## GeSr4Zn3 (Pmm2), pair: Ge Zn
a learned potential, in random cells that it relaxed and DFT didn't results
MLFF-predicted energy of ordering for MLFF-relaxed structures not relaxed in DFT: 1 meV/atom

## LiY6Ni2 (Immm)
DFT-r2SCAN results
magnetic moment: 0.04 μ_B/atom